Computed values

AlGaTe2 (space group Cm)
functional: r2SCAN+rVV10
remark: doubtful: it includes the strain energy of another functional's geometry
ΔHf: -0.4 eV per atom

ordered Mg0.25Cd0.75Te (space group #215)
functional: MACE-MPA-0 (machine-learned potential)
ΔHf: -0.6 eV per atom

IrNiSi (space group P42/mmc)
functional: PBEsol
ΔHf: -0.5 eV per atom

ordered Sr0.5Ca0.5Te (space group #166)
functional: PBEsol
ΔHf: -1.7 eV per atom

AlPtS2 (space group #166)
functional: r2SCAN
ΔHf: -0.7 eV per atom

Zr6Cr3IrPt2 (space group #65)
functional: PET-OMat-S (machine-learned potential)
ΔHf: -0.4 eV per atom

ordered Mg1.5Zn0.5GeO3 (space group #6)
functional: r2SCAN+rVV10
ΔHf: -2.0 eV per atom

Ti7NbC4 (space group #160)
functional: TM
ΔHf: -0.7 eV per atom

CoTiO3 (space group R-3)
functional: PBEsol
ΔHf: -2.1 eV per atom
observed: formation enthalpy -291.5 kcal/mol (298 K)

ScInSe3 (space group #11)
functional: HSE06
remark: doubtful: it includes the strain energy of another functional's geometry
ΔHf: -1.3 eV per atom

Ca3SbBr2Cl (space group #123)
functional: MACE-MPA-0 (machine-learned potential)
ΔHf: -1.9 eV per atom

ordered Sn0.25Ge0.25Si0.5O2 (space group #10)
functional: PBEsol
ΔHf: -2.2 eV per atom

hexagonal Gd2O3 (space group #164)
functional: PBEsol
ΔHf: -3.5 eV per atom
observed: Gd2O3 (Ia-3): formation enthalpy -1819.6 kJ/mol, or -3.7718 eV/atom (298.15 K)

ScCo2Pb (space group #225)
functional: HSE06
remark: doubtful
ΔHf: -0.3 eV per atom

CsRb2K3TeS2Se3 (space group P1)
functional: PET-MAD-S 1.6 (machine-learned potential)
ΔHf: -1.1 eV per atom

MoGe (space group P213)
functional: PET-OMAD-S (machine-learned potential)
ΔHf: -0.2 eV per atom

ordered Al0.25In0.75Sb0.25As0.75 (space group #6)
functional: PBEsol
ΔHf: -0.2 eV per atom

Li3NbO4 (space group I-42m)
functional: r2SCAN+D3(BJ)
remark: doubtful: it includes the strain energy of another functional's geometry
ΔHf: -2.6 eV per atom

Ca3BBiO3 (space group #194)
functional: MACE-MPA-0+D3(BJ) (machine-learned potential)
ΔHf: -2.4 eV per atom

SnZnSeTe (space group Pm)
functional: MS1
ΔHf: -0.3 eV per atom

La3NOSe2 (space group #12)
functional: r2SCAN
ΔHf: -2.6 eV per atom

CaAl3 (space group #225)
functional: r2SCAN
ΔHf: 0.0 eV per atom

CN (space group #58)
functional: RPA@r2SCAN
ΔHf: 0.4 eV per atom

HfCu (space group #129)
functional: r2SCAN
ΔHf: -0.2 eV per atom

BaRu2BP (space group #107)
functional: vdW-DF
ΔHf: -0.7 eV per atom

YAuCuSi2 (space group I-4m2)
functional: PET-OMAD-S (machine-learned potential)
ΔHf: -0.7 eV per atom

HfTi2Ru (space group #123)
functional: TM
ΔHf: -0.3 eV per atom

KScPo2 (space group #194)
functional: PBEsol
ΔHf: -1.0 eV per atom

Pd8Ga (space group #139)
functional: optPBE-vdW
ΔHf: -0.2 eV per atom

ordered TaAs0.5P0.5 (space group #44)
functional: r2SCAN
ΔHf: -0.8 eV per atom

PtAg (space group #59)
functional: AM05
ΔHf: 0.0 eV per atom

AgBiF4 (space group #141)
functional: PBEsol
ΔHf: -1.9 eV per atom